DFT results

ScBiSbInO6 (space group R3), external pressure of 4 GPa by DFT (PBEsol) → theoretical smallest direct gap 2.778 eV
BAl3Sb4 (space group R3m), external pressure of 1 GPa by HSE06 hybrid DFT (remark: doubtful) → theoretical smallest direct gap 0.232 eV
Cs4Li4PoTe3 (space group I4mm) by optB88-vdW → theoretical smallest direct gap 2.119 eV
β-TeO3, uniaxially strained by +3% along [0001], zero transverse strain by RS-DDH → theoretical smallest direct gap 2.806 eV